We ran DFT (PBEsol) on ordered GaSbP₁.₂₅As₀.₇₅ [Pmm2] (in the unit cell of Ga₄Al₄P₅As₃) and found that its calculated energy band gap is 0.00 eV.
When Al6MoO12 [R-3] is calculated with PBEsol0, the calculated energy band gap is 4.72 eV.
When Y₃PdNiCuSi₃ [P-6] (biaxially strained by -2.4% in the (0001) plane) is calculated with HISS, the calculated energy band gap is 0.00 eV.
When IrTi₄Al₅ [P4/mmm] is calculated with HISS, the calculated energy band gap is 0.00 eV.
We ran SG4 on ordered Cd₀.₄Hg₀.₂Zn₀.₄Te [R3m] (R3m atomic arrangement with 10% mixed pairs) (remark: doubtful: the gap is so narrow that the bands may be crossed or inverted) and found that its calculated energy band gap is 0.07 eV.
When CdSnO3 (perovskite) is measured, the band gap is 3.0 eV. We ran HSE06@PBE on CdSnO₃ (cadmium metastannate) [R32] and found that its calculated energy band gap is 2.03 eV.
When Rb₃NbSeTe₃ [R3m] is calculated with DD-PBE0, the calculated energy band gap is 2.34 eV.
We ran DFT (r2SCAN) on ordered PtS₁.₅Te₀.₅ [P-1] (2 GPa) (remark: doubtful: the gap is so narrow that the bands may be crossed or inverted) and found that its calculated energy band gap is 0.10 eV.
When CaAu₅Si₂ [Immm] (uniaxial strain ε = +1% along [010]) is calculated with HSE12s+SOC, the calculated energy band gap is 0.00 eV.
We ran vdW-DF-C09 on In3Al2P2N2As [Pm] (+3% uniaxial strain along [001]) and found that its calculated energy band gap is 0.00 eV.
We ran hybrid DFT (HSE06) on TaMnCu₆ [P4/mmm] (in the unit cell of TaMnNi₆) and found that its calculated energy band gap is 0.00 eV.
We ran PBEsol+D3(BJ) on C2H6Se6 [P21/c] (-1% uniaxial strain along [010]) and found that its calculated energy band gap is 0.65 eV.
When Ca₄ZnO₅ [I4] is calculated with DFT (PBEsol), the calculated energy band gap is 3.26 eV.
We ran DFT (r2SCAN) on RhCo₃Ag₃Pt [P-4m2] and found that its calculated energy band gap is 0.00 eV.
When Fe₆NiPtN₂ [I4/mmm] is calculated with DFT (r2SCAN), the calculated energy band gap is 0.00 eV.
When In₂Ga₂B₄AsP₇ [P1] (P1 atomic arrangement with 17% mixed pairs) is calculated with GW (G₀W₀@HSE06) (remark: doubtful: a label or description may not fit the structure that was computed), the calculated energy band gap is 1.06 eV.
When AuSi₄Sb₂ [C2/m] (biaxially strained by +1% in the (001) plane) is calculated with mBEEF, the calculated energy band gap is 0.00 eV.
When Sr₂Cu₃O₅ [Cmmm] (biaxially strained by +1% in the (010) plane) is calculated with hybrid DFT (HSE06), the calculated energy band gap is 0.00 eV.
We ran AM05 on LuPtC2 [P4/nmm] and found that its calculated energy band gap is 0.00 eV.
We ran DFT (PBEsol) on Ga3Al3As4Sb2 [P3m1] and found that its calculated energy band gap is 0.00 eV.
We ran DFT (r2SCAN) on Cs₂LiAlH₆ [Fm-3m] (in the unit cell of Rb₂LiAlH₆) and found that its calculated energy band gap is 3.16 eV.
We ran HSE03 on Ba4Zn6TlCdSn8 [I-42m] and found that its calculated energy band gap is 0.00 eV.
We ran hybrid DFT (HSE06) on Sr2PdLiAs2 [P-6m2] and found that its calculated energy band gap is 0.00 eV.
When Ti₄AgAl₅ [P4/mmm] (uniaxial strain ε = +1.6% along [001]) is calculated with LDA+SOC, the calculated energy band gap is 0.00 eV.